Calculated properties

Task: estimate the HSE06-D3(BJ)//r2SCAN+rVV10 result for the reaction [C4H9S]* + Hf(NMe2)4 → NMe2* + [C4H9S]Hf(NMe2)3 (Hf(NMe2)4 = tetrakis(dimethylamido)hafnium) at a full inhibitor layer of butanethiol (bound by BuSH + OH* → C4H9S* + H2O; 3.3 per nm²), less one molecule per cell, on non-crystalline HfO2 with 6.7 surface OH groups per square nanometer (1.19 nm² surface unit cell) (remark: not checked against measurements; one patch of a glass that a learned potential made; other bonds change too).
Answer: ΔEr for non-interacting reactants going to non-interacting products 0.70 eV

Task: estimate the transition-state theory on r2SCAN+rVV10 result for the reaction Si-O + HF → Si-F + H-O of one molecule with one Si-O bond in vitreous Si2N2O (one bond selected for low ETS, r = 1.63 Å, θ(Si–O–Si) = 120°, nearest neighbors of attacked Si: 3 O and 1 N, of leaving O: 2 Si) (remark: not checked against measurements; a learned potential made the glass; the attacked bond doesn't fully break; no tunnelling or back reaction).
Answer: log10 of the frequency factor in s⁻¹ at 25 °C, zero-point term included 13.6, log10(k/s⁻¹) at 400 °C, with the molecule already next to the bond 8.2, log10 of the number of reactions per bond per second at 400 °C when equilibrated with the gas at 1 bar 5.6, log10 of the frequency factor in s⁻¹ at 400 °C, zero-point term included 12.9, log10(k/s⁻¹) at 900 °C, with the molecule already next to the bond 9.9 and log10 of the number of reactions per bond per second at 900 °C when equilibrated with the gas at 1 bar 5.7

Task: estimate the HSE06 result for beryllium at a substitutional site in diamond cubic Si (charge -1, spin 1/2, about C3v symmetry, nucleus: Si with 4 Si at 2.36 Å, 7.6 Å from the atom with the most spin, mean of 3 alike) (remark: probably depends on the cell's size; the isotropic part lacks core polarization).
Answer: ²⁹Si isotropic hyperfine coupling constant -2.39 MHz and ²⁹Si dipolar hyperfine coupling T (A∥ = a_iso + 2T) -1.44 MHz

Q: What does a collision-limit estimate on CCSD(T)//PBE0-D3(BJ) with Lindemann falloff give for the gas-phase reaction RuH2(PF3)4 → RuH2(PF3)3 + PF3 (remark: not checked against measurements)?
A: The lg(k_upper / s⁻¹) at 300 °C, 100 Pa of N2 is 1.7.